Computed values

According to DD-RSH-CAM, bromine substituting for nitrogen in monoclinic GaAl<sub>7</sub>N<sub>8</sub> (No. 8) (ordered alloy, 4b site with 3 Al and 1 Ga nearest neighbors at an average distance of 1.90 Å) has a nearest-neighbour Br–Al distance, charge state -1 of 2.34 angstrom and a displacement of Br from the lattice site in charge state -1 of 0.14 angstrom.
At the HSE06 level, bromine substituting for antimony in tetragonal Al<sub>2</sub>SbAs (No. 115) (chemically ordered alloy) shows a nearest-neighbour Br–Al distance, charge state +2 of 2.75 angstrom, a displacement of Br from the lattice site in charge state +2 of 0.05 angstrom, a nearest-neighbour Br–Al distance, charge state 0 of 2.46 angstrom and a displacement of Br from the lattice site in charge state 0 of 0.96 angstrom.